Calculated properties

Compound  Case  Method  Remark  Maximum of the total ionization cross section σ_ion(E) for electron collisions [Å²]
gaseous ZnEt(iBu)  name: ethyl(isobutyl)zinc  binary-encounter-Bethe (BEB) theory on G0W0 levels//ωB97X-D3(BJ)  this method missed its lab check  21.1